{"formula": "La₂Ag₄Ga₃Sn", "sg": "P4̄m2", "xc": "r2SCAN meta-GGA", "computed band gap with spin-orbit coupling [eV]": 0.00}
{"formula": "AcPtAl₂Ge", "sg": "I4mm", "xc": "r2SCAN meta-GGA", "computed band gap with spin-orbit coupling [eV]": 0.00}
{"formula": "Ru₂GeSb", "sg": "Pmc2₁", "xc": "HSE06 hybrid DFT", "computed band gap with spin-orbit coupling [eV]": 0.00}
{"formula": "HfCo₂Sn₂", "sg": "Pmmn", "xc": "r2SCAN meta-GGA", "computed band gap with spin-orbit coupling [eV]": 0.00}
{"formula": "Ba₈Hf₃Sb₄O₂₄", "sg": "I4/mmm", "xc": "HSE06 hybrid DFT", "computed band gap with spin-orbit coupling [eV]": 5.22}
{"formula": "ordered HgTe₀.₇₅S₀.₂₅", "sg": "P4̄m2", "xc": "HSE06 hybrid DFT", "computed band gap with spin-orbit coupling [eV]": 0.00}
{"formula": "Mg₂SnBi", "sg": "Cmcm", "xc": "HSE06 hybrid DFT", "computed band gap with spin-orbit coupling [eV]": 0.00}
{"formula": "Mg₄PdPt₅", "sg": "Pmmm", "xc": "r2SCAN meta-GGA", "computed band gap with spin-orbit coupling [eV]": 0.00}